Relaxed structures from a DFT study of Be on Al's site next to Hf on Al's site in AlN (P63mc)

They can include metastable forms, forms that only their symmetry keeps from distorting, and reference structures, such as a clean host or a free molecule. Many lattices were held, and may come from another functional. Learned potentials proposed many of the starting structures, and made any amorphous part.

A supercell with the defect (78 Al, 1 Be, 1 Hf and 80 N atoms, charge -1, net moment 1 μB), relaxed in HSE06:
160
Lattice="-12.4285 0 0 6.2142 -5.3817 9.9579 -1.5536 13.4542 0" pbc="T T T"
Al -9.347 1.761 0.013
Al -6.218 1.794 0.001
Al -3.1 1.799 0.014
Al -10.871 4.473 0.002
Al -1.548 4.476 -0.001
Al -12.422 7.167 0.004
N -10.661 -0.802 1.747
N -1.758 -0.808 1.773
N -7.725 -0.889 1.897
N -4.694 -0.892 1.894
N -9.316 1.815 1.918
N -6.211 1.801 1.903
N -3.102 1.813 1.913
N 0 1.829 1.87
N -10.864 4.485 1.906
N -7.763 4.491 1.9
N -4.668 4.481 1.9
N -1.556 4.489 1.9
N -3.125 7.145 1.897
N 0.017 7.142 1.903
N -9.318 7.174 1.901
N -6.218 7.173 1.896
N -1.553 9.714 1.884
N -10.875 9.862 1.906
N -7.768 9.863 1.902
N -4.662 9.862 1.896
Hf -1.519 11.808 2.27
Al -10.891 0.901 2.494
Al -7.77 0.902 2.484
Al -4.653 0.904 2.485
Al -1.523 0.906 2.515
Al -9.311 3.591 2.496
Al -6.217 3.588 2.494
Al -3.11 3.594 2.492
Al 0.002 3.596 2.479
Al -10.861 6.268 2.497
Al -7.767 6.279 2.49
Al -4.672 6.267 2.49
Al -1.556 6.277 2.487
Al -3.12 8.929 2.496
Al 0.015 8.927 2.494
Al -9.321 8.966 2.49
Al -6.216 8.964 2.486
Al -10.819 11.674 2.456
Al -7.768 11.66 2.492
Al -4.719 11.662 2.476
N -9.319 -1.786 4.371
N -6.209 -1.795 4.393
N -3.102 -1.79 4.377
N 0.01 -1.825 4.442
N -7.761 0.899 4.391
N -4.66 0.9 4.39
N -1.568 0.916 4.421
N 1.571 0.917 4.414
N -9.309 3.6 4.403
N -6.218 3.594 4.4
N -3.113 3.598 4.395
N -0.001 3.59 4.386
N -7.767 6.283 4.389
N -4.668 6.279 4.389
N -1.556 6.278 4.39
N 1.562 6.278 4.402
N -9.318 8.967 4.396
N -6.211 8.969 4.383
N -3.113 8.958 4.392
N 0.006 8.956 4.391
Al -7.767 -0.895 4.974
Al -4.655 -0.894 4.979
Al -1.539 -0.89 4.977
Al 1.553 -0.886 4.978
Al -9.309 1.802 4.984
Al -6.213 1.795 4.978
Al -3.116 1.805 4.989
Al 0.003 1.793 4.981
Al -7.764 4.501 5.003
Al -4.664 4.492 4.988
Al -1.555 4.484 4.979
Al 1.555 4.478 4.977
Al -9.311 7.173 4.999
Al -6.218 7.177 4.989
Al -3.115 7.169 4.986
Al 0 7.169 4.979
Al -1.552 9.844 4.985
Al -7.76 9.866 4.98
Al -4.659 9.867 4.979
Al 1.55 9.873 4.965
N -6.205 -3.588 6.872
N -3.107 -3.591 6.875
N -0.001 -3.603 6.89
N 3.102 -3.583 6.865
N -7.766 -0.898 6.877
N -4.656 -0.897 6.877
N -1.559 -0.898 6.883
N 1.56 -0.895 6.883
N -6.213 1.792 6.879
N -3.114 1.802 6.89
N -0.001 1.794 6.884
N 3.117 1.797 6.887
N -7.763 4.503 6.911
N -4.663 4.49 6.882
N -1.556 4.484 6.88
N 1.55 4.475 6.873
N -9.31 7.17 6.908
N -6.222 7.173 6.876
N -3.115 7.174 6.88
N -0.007 7.174 6.874
Al 1.543 6.271 7.449
Al 3.109 8.986 7.45
Al -6.208 -1.797 7.465
Al -3.107 -1.803 7.475
Al 0 -1.799 7.456
Al 3.109 -1.794 7.469
Al -7.764 0.896 7.471
Al -4.66 0.895 7.472
Al -1.558 0.897 7.466
Al 1.557 0.899 7.464
Al -6.208 3.587 7.472
Al -3.114 3.596 7.478
Al -0.005 3.587 7.47
Al 3.108 3.591 7.47
Al -4.677 6.29 7.501
Al -1.564 6.281 7.47
Al -6.21 8.954 7.5
Al -3.113 8.966 7.479
Al 0.003 8.968 7.472
Al -7.741 6.296 7.562
N 4.653 -4.455 9.331
N 1.517 6.265 9.331
N -4.653 -4.526 9.368
N -1.554 -4.481 9.376
N 1.559 -4.481 9.374
N -6.209 -1.796 9.361
N -3.108 -1.806 9.373
N -0.001 -1.794 9.363
N 3.106 -1.79 9.369
N -4.658 0.889 9.37
N -1.559 0.896 9.369
N 1.549 0.896 9.365
N 4.663 0.894 9.372
N -6.206 3.573 9.365
N -3.118 3.596 9.376
N -0.009 3.587 9.37
N 3.098 3.581 9.364
N -4.69 6.303 9.37
N -1.569 6.281 9.365
N -7.75 6.3 9.494
Al -6.188 -3.616 9.936
Al 1.549 4.485 9.949
Al 4.669 4.461 9.942
Be -6.105 7.233 9.939
Al 3.057 7.204 9.865
Al -1.558 -0.904 9.955
Al 1.55 -0.899 9.955
Al -3.112 1.799 9.957
Al -0.005 1.791 9.953
Al 3.104 1.787 9.956
Al -4.681 4.526 9.953
Al -1.564 4.49 9.957
Al -3.143 7.175 9.952
Al -0.018 7.176 9.952
